Computed values

When hexagonal VTe2 [No. 186] is calculated with rev-vdW-DF2, the spin polarization P close to the Fermi level is -1.21 % and the maximum spin magnetic moment on a single atom is 0.782 μB. We ran HSE on CoFeBi2O8 [Cmmm] and found that its maximum spin magnetic moment on a single atom is 2.487 μB. When rhombohedral TiNb2Ru4Al [No. 166] is calculated with GGA-PBEsol, the B0 is 248 GPa. We ran rev-vdW-DF2 on CdI2-type HfTe2 (-3.6% biaxial strain in the (0001) plane) and found that its volume per atom is 28.5 Å³/atom. We ran SevenNet-l3i5 (machine-learned potential) on MnTe2 [P63mc] (remark: doubtful: it includes the strain energy of another functional's geometry) and found that its E_f is -0.18 eV per atom. In the lab, MnTe2 (Pa-3) shows a formation enthalpy of -125.6 kJ/mol, or -0.4339 eV/atom. We ran r2SCAN+rVV10 on orthorhombic TiSe3 [No. 63] (remark: doubtful: it includes the strain energy of another functional's geometry) and found that its E_f is -0.96 eV per atom. We ran HSE06+BSE on BaSrNH [P63mc] and found that its Eb^exc of the direct-exciton ground state is 0.412 eV and its first bright exciton energy EX is 2.214 eV. We ran HSE06+D3(BJ) on monoclinic CBr4 and found that its computed electronic band gap is 4.24 eV. When CsCl-type NpAs [No. 221] is calculated with HSE, the density of states within about 0.2 eV of the Fermi energy is 0.628 states/eV per atom, the spin polarization P close to the Fermi level is 93.32 % and the maximum spin magnetic moment on a single atom is 3.810 μB. Measurements on NpAs (NaCl type, Fm-3m) find an ordered moment of 2.5 μB (for Np). When monoclinic CrGaSe3 [No. 11] (spins ferromagnetic) is calculated with LDA, the maximum spin magnetic moment on a single atom is 3.152 μB. We ran LDA on monoclinic V4Pd5Pt3 [No. 5] (+4.5% biaxial strain in the (001) plane, other dimensions held) and found that its density of states within about 0.4 eV of the Fermi energy is 0.934 states/eV per atom. When tetragonal LaMnSiN [No. 129] (no spin) is calculated with GGA-PBEsol, the density of states within about 0.4 eV of the Fermi energy is 0.723 states/eV per atom and the energy relative to the FM-initialized state is 138.9 meV per Mn atom.